Simulation summary

r2SCAN+rVV10 gives a single W adatom on θ-TaN(0001), with a full layer of NH in the places of the next N (remark: this method missed its lab check on metal adatoms; the adatom is metastable, as it's lower once it enters or rearranges the surface; it has partly or wholly broken a bond of the surface; the program warned about an electronic state; the slab's magnetism may be an artefact; an idealized termination) an adsorption energy from the free atom (negative if bound) of -6.261 eV.
RPBE//rev-vdW-DF2 predicts that MoH2Cp2 adsorbed on Mo(110) (remark: the same calculation in rev-vdW-DF2 missed its lab check on binding energies; an adsorbate's ring lies on the surface, and has nearly left its metal; some starts fell apart, so it may be short-lived) has a harmonic free energy of adsorption at 10 Pa (200 °C) of -1.13 eV, a harmonic free energy of adsorption at 10 Pa (300 °C) of -0.85 eV and a harmonic free energy of adsorption at 10 Pa (400 °C) of -0.58 eV.
HSE06 on r2SCAN geometries predicts that Ni on Al's site at the threading edge (a-type) dislocation in AlN in P63mc (Burgers vector 1/3⟨11-20⟩, line along [0001], glide plane (1-100), core structure: 4 ring, one defect per 10.0 Å of line) (remark: the same calculation in r2SCAN missed its lab check in Si; the clean core has a lower form, which was corrected for; the core shifts or is rebuilt, so it depends on the defects' spacing) has a binding energy to the dislocation (positive if they attract, charge -1) of 1.51 eV, a binding energy to the dislocation (positive if they attract, charge +1) of 2.00 eV and a binding energy to the dislocation (positive if they attract, charge 0) of 1.10 eV.
HSE06 on r2SCAN geometries predicts that an O atom (bonded to 1 In and 2 Ga at 1.87 to 2.12 Å) in amorphous In-Ga oxide (In:Ga = 1:2) (defect-free, quenched sample 3) (remark: such values missed their lab check; a learned potential made the glass) has a quadrupole coupling C_Q of ¹⁷O of 6.27 MHz.